With r²SCAN, we obtain for tin replacing aluminum in nickel aluminate spinel (1 in 16) a unit-cell parameter a of 8.137 angstrom and an average distance from the dopant site to its 6 nearest neighbors of 2.060 angstrom.
With rVV10, we obtain for Sb substituting for Sn (site 2 of 2) in Ti2Sn3Se10 (P-1) (1 in 6) a unit-cell parameter a of 3.795 angstrom, a cell length b of 9.045 angstrom, a lattice parameter c of 11.89 angstrom, an average distance from the dopant site to its 6 nearest neighbors of 2.826 angstrom and a change in cell volume per atom of 0.212 %.
With r²SCAN, we obtain for Be4Cd11GaSe16 (I-42m) a unit-cell parameter a of 11.75 angstrom and a lattice parameter c of 11.79 angstrom.
Calculations on manganese tungstate (MnWO4) (Cmcm, No. 63) with HSE (remark: not the ground state) yield a unit-cell parameter a of 5.867 angstrom, a cell length b of 8.863 angstrom and a lattice parameter c of 6.739 angstrom.